Simulation summary

- amorphous HfO2 surface with an OH density of 6.7 nm⁻², reaction Hf(NMe2)4 → HfC8H24N4(H)* (in which the surface's O-H bond parts, with what it took from the surface in brackets; Hf(NMe2)4 = tetrakis(dimethylamido)hafnium) at a full inhibitor layer of HCOOH (bound by HCOOH + OH* → CHO2* + H2O; 6.7 per nm²), less one molecule per cell,, in-plane cell area 1.19 nm²: rev-vdW-DF2//r²SCAN+rVV10 (remark: not checked against measurements; an unconfirmed saddle; one patch of a glass that a learned potential made) apparent activation energy relative to the separated reactants -0.08 eV, reaction barrier from the adsorbed state 0.97 eV
- clean (0001) surface of ruthenium, reaction [C6H5N]H* + Rh(acac)3 → [C6H5N]Rh(acac)2* + Hacac (Rh(acac)3 = tris(acetylacetonato)rhodium) at a full inhibitor layer of aniline (bound by aniline → C6H6N* + ½ H2; 1.9 per nm²), in-plane cell area 1.57 nm²: rev-vdW-DF2//r²SCAN+rVV10 (remark: not checked against measurements; the top may be a constrained point on the way into the layer) apparent activation energy relative to the separated reactants 0.66 eV, reaction barrier from the adsorbed state 1.49 eV
- methylated amorphous SiO2 as a model for SiOCH, with 2.8 Si–CH3 nm⁻² and 1.4 OH nm⁻², reaction O-[C3H9Si]* + Co(iPr-amd)2 → O-Co(iPr-amd)* + [C3H9Si]iPr-amd (Co(iPr-amd)2 = bis(N,N'-diisopropylacetamidinato)cobalt) at a full inhibitor layer of (dimethylamino)trimethylsilane (bound by SiMe3(NMe2) + H* → SiC3H9* + C2H7N; 0.7 per nm²), in-plane cell area 1.45 nm²: r²SCAN+rVV10 (remark: not checked against measurements; one patch of a glass that a learned potential made; the slab may have a lower form) apparent activation energy relative to the separated reactants 1.43 eV, reaction barrier from the adsorbed state 2.26 eV, ΔE, separated reactants → adsorbed products 0.46 eV, reaction energy to the fully separated products, referenced to the separated reactants 1.27 eV
- amorphous Al2O3 surface with an OH density of 7.2 nm⁻², reaction O-H* + InMe3 → O-InMe2* + CH4 (InMe3 = trimethylindium) at a full inhibitor layer of aniline (bound by aniline + OH* → C6H6N* + H2O; 4.5 per nm²), less one molecule per cell,, in-plane cell area 1.11 nm²: rev-vdW-DF2//r²SCAN+rVV10 (remark: not checked against measurements; one patch of a glass that a learned potential made; the slab has a lower form) apparent activation energy relative to the separated reactants 0.38 eV, reaction barrier from the adsorbed state 1.35 eV, ΔE_TS, inhibited minus uninhibited surface, each at its best site 1.07 eV, ΔE, separated reactants → adsorbed products -1.05 eV, reaction energy to the fully separated products, referenced to the separated reactants -1.38 eV
- clean (111) surface of copper, reaction Hf(NMe2)4 → Hf(NMe2)3* + NMe2* (Hf(NMe2)4 = tetrakis(dimethylamido)hafnium) at a full inhibitor layer of butyltrihydroxysilane (bound by Si(nBu)(OH)3 → SiC4H11O3* + ½ H2; 5.4 per nm²), less one molecule per cell,, in-plane cell area 1.48 nm²: r²SCAN+rVV10 (remark: not checked against measurements; a surface atom is drawn up, over an unknown barrier; from a constrained structure, not a true saddle; the inhibitors move aside, over an unknown barrier; the reference layer relaxed to a lower form) apparent activation energy relative to the separated reactants 3.60 eV, reaction barrier from the adsorbed state 4.24 eV
- clean (100) surface of TiN, reaction RuCpEt(CO)2 → Ru(C5H5)Et(CO)* + CO* (RuCpEt(CO)2 = dicarbonyl(cyclopentadienyl)(ethyl)ruthenium) at a full inhibitor layer of bis(dimethylamino)dimethylsilane (bound by SiMe2(NMe2)2 → SiC4H12N* + C2H6N*; 1.1 per nm²), in-plane cell area 1.78 nm²: optB88-vdW//r²SCAN+rVV10 (remark: not checked against measurements; from a constrained structure, not a true saddle) apparent activation energy relative to the separated reactants 0.41 eV, ΔE_TS, inhibited minus uninhibited surface, each at its best site 0.91 eV
- (110) face of tungsten with a half monolayer of atomic oxygen adsorbed in threefold hollow positions (2×1 periodicity), reaction [C6H6N]* + Ru(EtCp)2 → EtCp* + [C6H6N]Ru(EtCp) (Ru(EtCp)2 = bis(ethylcyclopentadienyl)ruthenium) at a full inhibitor layer of aniline (bound by aniline → C6H6N* + ½ H2; 3.5 per nm²), less one molecule per cell,, in-plane cell area 1.70 nm²: rev-vdW-DF2//r²SCAN+rVV10 (remark: not checked against measurements; a lower path may exist; an inhibitor lifts off the surface, over an unknown barrier; from a constrained structure, not a true saddle) apparent activation energy relative to the separated reactants 2.63 eV, reaction barrier from the adsorbed state 3.62 eV
- amorphous MoO3 with 4.1 × 10¹⁴ OH/cm² (model of Mo native oxide), reaction O-[C4H12NSi]* + HfCl4 → O-HfCl3* + [C4H12NSi]Cl at a full inhibitor layer of bis(dimethylamino)dimethylsilane (bound by SiMe2(NMe2)2 + H* → SiC4H12N* + C2H7N; 2.0 per nm²), less one molecule per cell,, in-plane cell area 1.46 nm²: rev-vdW-DF2//r²SCAN+rVV10 (remark: not checked against measurements; a surface atom is drawn up, over an unknown barrier; from a constrained structure, not a true saddle; one patch of a glass that a learned potential made; the reference layer relaxed to a lower form) apparent activation energy relative to the separated reactants 0.73 eV, reaction barrier from the adsorbed state 1.73 eV